DFT results

We ran r²SCAN with HSE06 band edges on N incorporated on the O sublattice in α-cristobalite GeO2 (space group P4_12_12, #92) (at the allowed chemical potentials that minimize its formation energy) and found that its formation energy with Fermi level at valence band top (charge +1) is 1.72 eV, its formation energy with Fermi level at valence band top (charge 0) is 2.96 eV and its formation energy with Fermi level at valence band top (charge -1) is 6.43 eV. We ran r²SCAN+rVV10 with HSE06 band edges on Nd incorporated on the Sr sublattice in S5SeSr6 (space group C2/m, #12) (Wyckoff 4i, x = 0.25, y = 0, z = 0.75, growth conditions giving the defect its lowest formation energy) (remark: further charges may be stable) and found that its formation energy with Fermi level at valence band top (charge +1) is -2.59 eV. We ran r²SCAN with HSE06 band edges on Li on Sr's site in SrZnAsF (space group P4/nmm) (in the growth that favours it most) and found that its formation energy with Fermi level at valence band top (charge 0) is 1.11 eV and its formation energy with Fermi level at valence band top (charge -1) is 1.15 eV. We ran r²SCAN with HSE06 band edges on a H interstitial defect in KS5Ta (space group P2_1/c, #14) (at the allowed chemical potentials that minimize its formation energy) and found that its formation energy with Fermi level at valence band top (charge +1) is 0.19 eV, its formation energy with Fermi level at valence band top (charge 0) is 1.42 eV and its formation energy with Fermi level at valence band top (charge -1) is 2.38 eV.